Computed values

Task: estimate the r2SCAN+rVV10 with HSE06 band edges result for a CuInTe$_{2}$(110) (I-42d)/ZnSnSb$_{2}$(110) (I-42d) heterostructure (remark: not checked against measurements).
Answer: barrier height for holes going from CuInTe$_{2}$ to ZnSnSb$_{2}$ -0.40 eV and barrier height for electrons going from ZnSnSb$_{2}$ to CuInTe$_{2}$ 0.07 eV

Task: estimate the r2SCAN+rVV10 with HSE06 band edges result for a ZnSiO$_{3}$(110) (C2/c)/CuInS$_{2}$(101) (I-42d) heterostructure.
Answer: barrier height for holes going from ZnSiO$_{3}$ to CuInS$_{2}$ -2.99 eV and barrier height for electrons going from CuInS$_{2}$ to ZnSiO$_{3}$ 1.37 eV

Q: What does r2SCAN+rVV10 with HSE06 band edges give for an Al$_{4}$C$_{3}$(0001) (R-3m)/MgRh$_{2}$O$_{4}$(111) (Fd-3m) heterostructure?
A: The barrier height for holes going from Al$_{4}$C$_{3}$ to MgRh$_{2}$O$_{4}$ is 0.95 eV and the barrier height for electrons going from MgRh$_{2}$O$_{4}$ to Al$_{4}$C$_{3}$ is -0.02 eV.

Task: estimate the r2SCAN+rVV10 with HSE06 band edges result for a Xe(100) (Fm-3m)/FeBO$_{3}$(10-11) (R-3c) heterostructure.
Answer: barrier height for holes going from Xe to FeBO$_{3}$ -0.28 eV and barrier height for electrons going from FeBO$_{3}$ to Xe 2.95 eV

Task: estimate the r2SCAN+rVV10 with HSE06 band edges result for a GeTe(11-20) (R3m)/CuInO$_{2}$(01-12) (R-3m) heterostructure.
Answer: barrier height for holes going from GeTe to CuInO$_{2}$ 1.32 eV and barrier height for electrons going from CuInO$_{2}$ to GeTe 0.34 eV

Task: estimate the r2SCAN+rVV10 with dielectric-dependent hybrid r2SCAN band edges result for an AlGaAs$_{2}$(100) (P-4m2) [zincblende (110)]/AlAs(110) (F-43m) heterostructure (remark: not checked against measurements).
Answer: barrier height for holes going from AlGaAs$_{2}$ to AlAs 0.35 eV and barrier height for electrons going from AlAs to AlGaAs$_{2}$ -0.03 eV

Task: estimate the r2SCAN+rVV10 with HSE06 band edges result for a CdZnTe$_{2}$(100) (P-4m2) [zincblende (110)]/TaON(11-1) (P2$_{1}$/c) heterostructure.
Answer: barrier height for holes going from CdZnTe$_{2}$ to TaON 1.96 eV and barrier height for electrons going from TaON to CdZnTe$_{2}$ 0.41 eV

Task: estimate the r2SCAN+rVV10 with HSE06 band edges result for a Li$_{3}$P(10-11) (P6$_{3}$/mmc)/HfO$_{2}$(10-1) (P2$_{1}$/c) heterostructure.
Answer: barrier height for holes going from Li$_{3}$P to HfO$_{2}$ 3.11 eV and barrier height for electrons going from HfO$_{2}$ to Li$_{3}$P -1.27 eV

Q: What does r2SCAN+rVV10 with HSE06 band edges give for a Cu$_{2}$ZnGeTe$_{4}$(100) (I-4)/CaPtO$_{3}$(011) (Cmcm) heterostructure?
A: The barrier height for holes going from Cu$_{2}$ZnGeTe$_{4}$ to CaPtO$_{3}$ is 1.80 eV and the barrier height for electrons going from CaPtO$_{3}$ to Cu$_{2}$ZnGeTe$_{4}$ is -0.91 eV.

Q: What does HSE give for F-43m GaP(110) on P-4m2 InGaP2(112) [zincblende (110)] (remark: not checked against measurements)?
A: The barrier height for holes going from GaP to InGaP$_{2}$ is -0.21 eV and the barrier height for electrons going from InGaP$_{2}$ to GaP is 0.21 eV.

Q: What does r2SCAN+rVV10 with HSE06 band edges give for a Na$_{2}$O(110) (Fm-3m)/Bi$_{2}$Al$_{4}$O$_{9}$(010) (Pbam) heterostructure?
A: The barrier height for holes going from Na$_{2}$O to Bi$_{2}$Al$_{4}$O$_{9}$ is 0.58 eV and the barrier height for electrons going from Bi$_{2}$Al$_{4}$O$_{9}$ to Na$_{2}$O is 0.31 eV.

Q: What does r2SCAN+rVV10 with HSE06 band edges give for R-3m KNdTe2(10-14) on F-43m AlAs(110) (remark: 4f levels left out)?
A: The barrier height for holes going from KNdTe$_{2}$ to AlAs is 0.36 eV and the barrier height for electrons going from AlAs to KNdTe$_{2}$ is -0.04 eV.

Q: What does r2SCAN+rVV10 with HSE06 band edges give for a CrSBr(001) (Pmmn)/Ge(110) (Fd-3m) heterostructure?
A: The barrier height for holes going from CrSBr to Ge is -1.33 eV and the barrier height for electrons going from Ge to CrSBr is -0.27 eV.

Q: What does r2SCAN+rVV10 with HSE06 band edges give for an AlInN$_{2}$(010) (Pmc2$_{1}$) [wurtzite (10-10)]/SrN$_{2}$O$_{6}$(111) (Pa-3) heterostructure?
A: The barrier height for holes going from AlInN$_{2}$ to SrN$_{2}$O$_{6}$ is 4.01 eV and the barrier height for electrons going from SrN$_{2}$O$_{6}$ to AlInN$_{2}$ is 0.75 eV.

Task: estimate the r2SCAN+rVV10 with HSE06 band edges result for P21/c Ca3WO6(001) on Fm-3m GeTe(110).
Answer: barrier height for holes going from Ca$_{3}$WO$_{6}$ to GeTe -4.17 eV and barrier height for electrons going from GeTe to Ca$_{3}$WO$_{6}$ 0.16 eV

Q: What does r2SCAN+rVV10 with HSE06 band edges give for an InP(110) (F-43m)/BaZrO$_{3}$(110) (Pm-3m) heterostructure?
A: The barrier height for holes going from InP to BaZrO$_{3}$ is 2.64 eV and the barrier height for electrons going from BaZrO$_{3}$ to InP is -0.66 eV.

Q: What does r2SCAN+rVV10 give for an InP(110) (F-43m)/InGaAs$_{2}$(100) (P-4m2) [zincblende (110)] heterostructure (remark: not checked against measurements)?
A: The barrier height for holes going from InP to InGaAs$_{2}$ is -0.45 eV and the barrier height for electrons going from InGaAs$_{2}$ to InP is 0.37 eV.

Q: What does r2SCAN+rVV10 with HSE06 band edges give for a RbNdS$_{2}$(0001) (R-3m)/MoS$_{2}$(0001) (R3m) heterostructure (remark: 4f levels left out)?
A: The barrier height for holes going from RbNdS$_{2}$ to MoS$_{2}$ is 0.83 eV and the barrier height for electrons going from MoS$_{2}$ to RbNdS$_{2}$ is 2.50 eV.

Task: estimate the r2SCAN+rVV10 with HSE06 band edges result for P42/mnm SnO2(100) on Cmc21 ZrGeTe4(010).
Answer: barrier height for holes going from SnO$_{2}$ to ZrGeTe$_{4}$ -3.16 eV and barrier height for electrons going from ZrGeTe$_{4}$ to SnO$_{2}$ -0.94 eV

Q: What does r2SCAN+rVV10 with HSE06 band edges give for P-4m2 Ga2AsP(001) [zincblende (100)] on F-43m BeTe(100), fit 2 (remark: not checked against measurements)?
A: The barrier height for holes going from Ga$_{2}$AsP to BeTe is -0.20 eV and the barrier height for electrons going from BeTe to Ga$_{2}$AsP is -0.82 eV.

Q: What does r2SCAN+rVV10 give for an AgAlSe$_{2}$(101) (I-42d)/MgGeP$_{2}$(101) (I-42d) heterostructure, coincidence cell 2 (remark: this method missed its lab check)?
A: The barrier height for holes going from AgAlSe$_{2}$ to MgGeP$_{2}$ is -0.25 eV and the barrier height for electrons going from MgGeP$_{2}$ to AgAlSe$_{2}$ is -0.16 eV.

Task: estimate the r2SCAN+rVV10 with HSE06 band edges result for a MoTe$_{2}$(0001) (P6$_{3}$/mmc)/La$_{2}$SiO$_{5}$(10-1) (P2$_{1}$/c) heterostructure.
Answer: barrier height for holes going from MoTe$_{2}$ to La$_{2}$SiO$_{5}$ 1.88 eV and barrier height for electrons going from La$_{2}$SiO$_{5}$ to MoTe$_{2}$ -3.15 eV

Task: estimate the r2SCAN+rVV10 with HSE06 band edges result for an AlAs(110) (F-43m)/SrMg$_{2}$Sb$_{2}$(0001) (P-3m1) heterostructure.
Answer: barrier height for holes going from AlAs to SrMg$_{2}$Sb$_{2}$ -0.71 eV and barrier height for electrons going from SrMg$_{2}$Sb$_{2}$ to AlAs -0.02 eV

Task: estimate the r2SCAN+rVV10 with HSE06 band edges result for Cmcm InPO4(010) on Pmc21 InGaN2(110) [wurtzite (10-10)].
Answer: barrier height for holes going from InPO$_{4}$ to InGaN$_{2}$ -0.95 eV and barrier height for electrons going from InGaN$_{2}$ to InPO$_{4}$ 1.98 eV